NiAs-type nickel bismuthide, uniaxially strained by -1% along [0001] by LDA (remark: without LO-TO splitting) => ω_max(Γ) 237 cm⁻¹
Ir2Pd (I4/mmm), -4.5% uniaxial strain along [001] by LDA => volume per atom 13.8 Å³ per atom